Simulation summary

At the HSE06 level, the (110) surface of CaV3O8 (C2/m) (14.0 Å film) shows a highest spin magnetic moment among all atomic sites of 0.835 Bohr magnetons.
At the r2SCAN level, a W$_\text{Ta}$ center in Li$_2$TaBiO$_6$ (R3) (on 1 of 4 sublattice sites) shows a cell parameter a of 5.223 angstrom, a cell parameter along the c axis of 14.05 angstrom, an average distance from the dopant site to its 6 nearest neighbors of 1.927 angstrom and a per-atom volume change ΔV/V$_0$ of 0.730 %.
According to HSE06, a neutral Y$_\text{La}$ center in La$_2$Y$_2$O (P4/mmm) (30-atom supercell) has a density of states within about 0.4 eV of the Fermi energy of 0.792 states/eV per atom.
According to LDA, a neutral B interstitial in TaWSi4 (C2/m) (36-atom cell) has a density of states within about 0.4 eV of the Fermi energy of 0.212 states/eV per atom.
At the r2SCAN level, an Au$_\text{Ti}$ center in TiPt$_8$ (I4/mmm) (with 12.5% gold) shows a density of states within about 0.4 eV of the Fermi energy of 0.863 states/eV per atom.
According to HSE06, a Bi$_\text{S}$ center (3-fold site) in a sheet of scandium(III) sulfide (Sc$_2$S$_3$) (on 1 of 21 sublattice sites) has a theoretical largest spacing between adjacent energy levels near the Fermi level of 0.873 eV, a theoretical energy gap between occupied and unoccupied states of 0.667 eV, a total magnetization of the cell of 1 Bohr magnetons and a highest spin magnetic moment among all atomic sites of 0.361 Bohr magnetons.
According to r2SCAN, the (100) surface of TaNb$_2$Mo$_3$ (Pmma) (9.1 Å thick film) has a nearest-neighbor distance averaged over all atoms of 2.722 angstrom, a slab thickness d between the centres of the outermost atoms of 6.985 angstrom and a minimum distance between any two atoms of 2.680 angstrom.
According to MACE-MPA-0 (machine-learned potential), the (100) surface of SrMg$_2$O$_3$ (Immm) (8.3 Å thick film) has a specific surface energy of 1.3 J m⁻².
According to OFR2, a neutral V$_\text{Ag}$ center (site 2 of 4) in Ag$_9$Ga$_2$Sn (P4/mmm) (24-atom supercell) (remark: doubtful) has a density of states within about 0.4 eV of the Fermi energy of 0.356 states/eV per atom.
At the r2SCAN level, the (11-20) surface of MnFe$_2$Ni (R-3m) (4.9 Å thick film) shows a density of states within about 0.2 eV of the Fermi energy of 0.835 states/eV per atom, a spin polarization near the Fermi level of -51.09 % and a highest spin magnetic moment among all atomic sites of 4.129 Bohr magnetons.
At the r2SCAN+SOC level, Ba2Zn4Ga3Si (P-4m2) shows a density of states within about 0.4 eV of the Fermi energy of 0.428 states/eV per atom.
At the PBEsol level, a neutral C interstitial in TiHf5C5N (P2/m) (24-atom cell) shows a density of states within about 0.4 eV of the Fermi energy of 0.193 states/eV per atom.
According to MS-PBEl, the (100) surface of V$_5$Cr (Cmmm) (10.4 Å thick film) (remark: doubtful: it includes the strain energy of another functional's geometry) has a specific surface energy of 2.8 J m⁻².
At the HSE06 level, TaVO$_5$ (P4/n) shows a theoretical minimum direct band gap of 3.274 eV.
According to PBEsol, a Mn$_\text{Te}$ center in β-tellurium trioxide (with 6.25% manganese) has a total magnetization of the cell of 1 Bohr magnetons and a highest spin magnetic moment among all atomic sites of 1.102 Bohr magnetons.
At the TM level, a Bi$_\text{Ti}$ center (site 2 of 2) in La$_4$Ti$_3$O$_{12}$ (R-3) (on 1 of 6 sublattice sites) shows a total magnetization of the cell of 1 Bohr magnetons and a highest spin magnetic moment among all atomic sites of 0.181 Bohr magnetons.
According to r2SCAN, a neutral Si-on-Sn antisite in GeSi4C4Sn (I-4) (40-atom cell, from the pure elements) has an E$_{form}$ of -1.0 eV.
According to SCAN+rVV10, a Ta$_\text{Ge}$ center in GeCu$_2$O$_4$ (Fddd) (on 1 of 4 sublattice sites) (remark: not the ground state) has a total magnetization of the cell of 7 Bohr magnetons and a highest spin magnetic moment among all atomic sites of 0.620 Bohr magnetons.
At the r2SCAN level, a Re$_\text{Ge}$ center in cubic indium germanate (on 1 of 8 sublattice sites) (remark: doubtful: differences from other cells or methods may come from unequal k-meshes, smearings or other settings) shows a highest spin magnetic moment among all atomic sites of 1.642 Bohr magnetons.
At the HSE06 level, a (100)-cut slab of Ca$_2$AlF$_8$ (thickness: approx. 13 Å, indexing: ordered cell, substitution: Sr for outermost Ca) shows a work function φ of 8.0 eV.
According to LDA, a neutral Tl vacancy in PdAgTl2Cl6 (Fm-3m) (40-atom cell) has a density of states within about 0.4 eV of the Fermi energy of 0.229 states/eV per atom.
According to r2SCAN+SOC, HfZr2Ti2N5 (I4mm) has a density of states within about 0.4 eV of the Fermi energy of 0.399 states/eV per atom.
According to TASK, a neutral Cu vacancy (4-fold site) in Sr2AgCu3P4 (P-4m2) (30-atom cell) has a density of states within about 0.4 eV of the Fermi energy of 0.365 states/eV per atom.
According to HSE06, LiAuC$_2$ (P-6m2) has a cell parameter a of 3.844 angstrom, a cell parameter along the c axis of 5.208 angstrom, a D$_{calc}$ of 5.680 g cm⁻³, a nearest-neighbor distance averaged over all atoms of 1.690 angstrom and a minimum distance between any two atoms of 1.235 angstrom.